{"compound": "GeSi3", "space_group": "P-4m2", "system": "potassium substitutional on silicon, ordered alloy, Wyckoff position 2g with 2 Si and 2 Ge neighbors at an average distance of 2.38 Å", "method": "HSE06", "remark": "this charge state isn't settled", "distance from the K atom to its nearest neighbour, Si (charge +2) [Å]": 2.93, "displacement of the K atom from the lattice site (charge +2) [Å]": 0.73, "distance from the K atom to its nearest neighbour, Si (charge +1) [Å]": 2.93, "displacement of the K atom from the lattice site (charge +1) [Å]": 1.05, "distance from the K atom to its nearest neighbour, Si (charge 0) [Å]": 2.99, "displacement of the K atom from the lattice site (charge 0) [Å]": 1.13}
{"compound": "3C-SiC", "space_group": "F-43m", "system": "K on C's site", "method": "DD-RSH-CAM", "remark": "this charge state isn't settled", "distance from the K atom to its nearest neighbour, Si (charge +4) [Å]": 2.57, "displacement of the K atom from the lattice site (charge +4) [Å]": 0.05, "distance from the K atom to its nearest neighbour, Si (charge +3) [Å]": 2.59, "displacement of the K atom from the lattice site (charge +3) [Å]": 0.07, "distance from the K atom to its nearest neighbour, Si (charge +2) [Å]": 2.61, "displacement of the K atom from the lattice site (charge +2) [Å]": 0.07}
{"compound": "zinc-blende GeSi", "space_group": "F-43m", "system": "potassium substitutional on germanium", "method": "DD-RSH-CAM", "distance from the K atom to its nearest neighbour, Si (charge -1) [Å]": 2.77, "displacement of the K atom from the lattice site (charge -1) [Å]": 1.40}